DFT results

indium zinc oxide (amorphous, 1 In per 2 Zn), In atom (bonded to 4 O and 1 H; to 5 O without the defect; 1.90 Å from the defect) at an O vacancy with one H 4.2 Å away (charge -1; as H on metal; the missing O was bonded to 2 In and 2 Zn; the metals nearest to the vacant site are In at 1.6 Å, Zn at 2.0 Å, Zn at 2.5 Å, In at 3.1 Å and Zn at 3.3 Å) | DFT-r2SCAN (remark: such values missed their lab check, which had only other elements; a learned potential made the glass; it may ionize in a larger cell; metals trap two of the electrons, and in HSE06 such forms are almost never as stable as charge +1) | ¹¹⁵In NQCC (C_Q): -160 MHz | quadrupole asymmetry parameter η: 0.73
beta-gallium(III) oxide, sulfur substituting for oxygen (S_O), 3-fold Ga-coordinated O site, mean distance 1.91 Å, total magnetic moment 0 μB for q = +4 and 1 μB for q = +3, metastable configuration for q = +4 | DD-r2SCAN (remark: it has rearranged away from the named sites; the same atoms are lower as another defect; a lower electronic state was found; one charge is never the lowest (negative U); from an extrapolated curve; such values missed their lab check) | E_rel (q = +3, from the q = +4 geometry): 2.81 eV
trimolybdenum silicide (Pm3̄n, #223), bismuth diffusion via vacancies, Mo sublattice, paired with V_Mo, rich limits at the elemental references or the onset of spontaneous vacancy formation, other compounds not considered | optB86b-vdW on r2SCAN geometries (remark: the same calculation in r2SCAN missed its lab check; an upper bound; diffusion in real samples may be far faster) | activation energy of diffusion with equilibrium vacancies, Mo-rich: 3.50 eV | activation energy of diffusion with equilibrium vacancies, Si-rich: 3.10 eV
monoclinic zirconium dioxide, ruthenium substituting for zirconium (Ru_Zr), charge +1, spin 3/2, about C1 symmetry, nucleus: Zr with 7 O at 2.05 to 2.33 Å, 3.37 Å from the atom with the most spin | PBEsol on HSE06 geometries (remark: not checked against measurements) | quadrupole interaction constant eQV_zz/h for zirconium-91: -29.7 MHz
β-ZrF₄(1̄11) surface, reaction Zr* + 4 F* + 3 Si(CH3)3(OCH3)(g) → Zr vacancy + ZrF(OCH3)3(g) + 3 SiF(CH3)3(g) at a top Zr atom (originally bonded to 6 F), lateral cell area of 1.80 nm² | RPBE//r2SCAN+rVV10 (remark: r2SCAN+rVV10 missed its lab check on which materials etch) | overall reaction energy, normalised to the number of atoms removed: 0.17 eV
monoclinic hafnia (P2₁/c, #14), pair made of lanthanum substituting for hafnium and tin substituting for hafnium (La_Hf–Sn_Hf), charge 0, spin 1/2, about C1 symmetry, nucleus: O with 3 Hf at 2.05 to 2.12 Å, 2.7 Å from the atom with the most spin | DFT-HSE06 | p-projected spin magnetization within the atom's PAW sphere: 0.022 electrons
β-Si₃N₄(0001) with NH₂ at 6.0 × 10¹⁴ cm⁻² and NH at 6.0 × 10¹⁴ cm⁻², reaction N-H* + ZrCp(NMe2)3 → N-Zr(NMe2)3* + CpH (first ligand exchange), periodic cell with a 1.50 nm² cross section | rev-vdW-DF2//r2SCAN+rVV10 (remark: not checked against measurements) | adsorption energy E_ads of the reactant (negative = exothermic): -0.69 eV | reaction energy after byproduct desorption, relative to the separated reactants: 0.51 eV | net energy change from isolated reactants to isolated products at the most favorable site examined: 0.32 eV | energy of reaction with all products still adsorbed, relative to the isolated reactants: 0.40 eV | E_des of the gas-phase product: 0.11 eV
amorphous 1:3:6 indium-gallium-zinc oxide, O atom (neighbours Ga at 1.83 Å (which has 4 O), Zn at 1.93 Å (4 O), Zn at 1.93 Å (4 O)), defect-free quenched configuration #7 | r2SCAN ΔSCF (remark: not checked against measurements; a learned potential made the glass) | XPS chemical shift ΔEb of the O 1s level relative to its mean in the defect-free film: -0.07 eV